Simulation summary

Compound & System & Method & Remark & Result \\
\hline
V_O near the a-La$_2$O$_3$/a-HfO$_2$ interface & z = 5.2 Å into a-HfO$_2$ (z = 0 at interface 2), bonding neighbors: 3 Hf & DFT (r2SCAN) & one site in one model; the glass itself may hold the carrier; not converged with the cell's size; the same calculation in HSE06 missed its lab check & thermodynamic transition level ε(0/-1) relative to the valence band maximum of amorphous La$_2$O$_3$ 3.35 eV \\
H_i near the a-La$_2$O$_3$/a-SiO$_2$ interface & d = 1.6 Å from interface 2 into a-La$_2$O$_3$, first shell: 1 La / 1 O (charge +1), 3 La (charge -1) & DFT (r2SCAN) & one site in one model; one charge is only metastable; the H stays a proton, with its electrons on the stack's own atoms; the same calculation in HSE06 missed its lab check & thermodynamic transition level ε(+1/0) relative to the valence band maximum of amorphous La$_2$O$_3$ 3.77 eV \\